First-principles data

Compound; Symmetry; System; Functional; Density of states within about 0.4 eV of the Fermi energy [states/eV per atom]
MgHf3Pt2; Pmc21; -; r²SCAN; 0.565
IrTaSi; Pnma, orthorhombic; vanadium substituting for Ta, 1 out of 8; HSE12; 0.153